Computed values

HSE06 (relaxed in HSE06) + transition-state theory with r2SCAN prefactors gives oxygen interstitial (O_i) in a-In-Ga-Zn-O with In:Ga:Zn = 3:1:1 (per-site values, averaged) (remark: a learned potential made the glass; not checked against measurements; it may sooner change its charge at most sites; a lower hop is often missed) a log₁₀(k/s⁻¹) for lowest-barrier transfer of the O–O bond to a new O pair, q = 0, 100 °C of -5.4, a log₁₀(k/s⁻¹) for lowest-barrier transfer of the O–O bond to a new O pair, q = 0, 250 °C of 0.0 and a log₁₀(k/s⁻¹) for lowest-barrier transfer of the O–O bond to a new O pair, q = 0, 400 °C of 3.0.